Calculated properties

| Formula | Case | Theory | Remark | Result |
|---|---|---|---|---|
| the aqueous reaction HF + SiF2(OSiH3)2 → SiF3(OSiH3) + SiH3(OH) | undissociated molecules at 1 mol/L in pure water, no explicit solvent | DLPNO-CCSD(T)/CBS//B3LYP-D4 plus ωB97M-V/SMD solvation | checked against only a few measurements; the continuum hydrates HF too weakly | Gibbs energy of reaction at 25 °C -13.4 kJ/mol |
| solution-phase reaction Si(NH2)3(NHSiH3) + H3PO4 → SiH3(NH2) + Si(NH2)3(OP(O)(OH)2) with water as the solvent | undissociated molecules at 1 mol/L in pure water, no explicit solvent | PBE0-D3(BJ)/SMD//B3LYP-D4 | checked against only a few measurements | Gibbs energy of reaction at 25 °C -76.4 kJ/mol |
| aqueous reaction between H2O and the [SiH2(BH3)(SiH2OH)]⁻ anion yielding SiH2(OH)2 and [SiH3(BH3)]⁻ | undissociated molecules at 1 mol/L in pure water, no explicit solvent | LC-ωPBE-D3(BJ)/SMD//B3LYP-D4 | checked against only a few measurements | Gibbs energy of reaction at 25 °C -100.8 kJ/mol |
| Br2 + Te(GeH3)(GeH2OH) reaction yielding TeBr(GeH3) + GeH2Br(OH) in water | undissociated molecules at 1 mol/L in pure water, no explicit solvent | PBE0-D3(BJ)/SMD//B3LYP-D4 | checked against only a few measurements | Gibbs energy of reaction at 25 °C -145.3 kJ/mol |
| H2O + GeHF(GeH3)2 reaction yielding H2 + GeF(OH)(GeH3)2 in water | undissociated molecules at 1 mol/L in pure water, no explicit solvent | ωB97M-V/SMD//B3LYP-D4 | checked against only a few measurements | Gibbs energy of reaction at 25 °C -18.4 kJ/mol; electronic energy of reaction -7.0 kJ/mol |
| HF + SiHF2(OH) reaction yielding SiF3(OH) + H2 in water | undissociated molecules at 1 mol/L in pure water, no explicit solvent | DLPNO-CCSD(T)/CBS//B3LYP-D4 plus ωB97M-V/SMD solvation | checked against only a few measurements; the continuum hydrates HF too weakly | Gibbs energy of reaction at 25 °C -108.5 kJ/mol |
| the aqueous reaction SiF(CH3)2(OSiH3) + H2O → SiF(OH)(CH3)2 + SiH3(OH) | undissociated molecules at 1 mol/L in pure water, no explicit solvent | LC-ωPBE-D3(BJ)/SMD//B3LYP-D4 | checked against only a few measurements | Gibbs energy of reaction at 25 °C 7.3 kJ/mol |
| CH3C(O)OOH + SiF2(SiH3)2 reaction yielding CH3COOH + SiF2(SiH3)(OSiH3) in water | undissociated molecules at 1 mol/L in pure water, no explicit solvent | LC-ωPBE-D3(BJ)/SMD//B3LYP-D4 | checked against only a few measurements | Gibbs energy of reaction at 25 °C -543.3 kJ/mol |